compound	case	method	remark	calculated E_g (Γ point, TS) [eV]	calculated zone-center band gap of the reacted supercell [eV]
a-GeO2	reaction Ge-O + H2 → Ge-H + H-O of one molecule with one Ge-O bond, at a typical Ge–O–Ge linkage of 132°, breaking bond 1.75 Å, target Ge bonded to 4 O, leaving O to 2 Ge	r2SCAN+rVV10	a learned potential made the glass; reducing the cations instead may be far more favourable	3.31	3.50